Calculated properties

| compound | symmetry | case | functional | result |
|---|---|---|---|---|
| orthorhombic CuGaLa | No. 44 | using the LaPdGa cell parameters | HISS | density of states within about 0.4 eV of the Fermi level 0.403 states/eV per atom |
| CrRu | Pm-3m | - | PBEsol+SOC | density of states within about 0.4 eV of the Fermi level 1.452 states/eV per atom; largest spin moment on one atom 1.699 μB; largest orbital moment on one atom, in size 0.026 μB |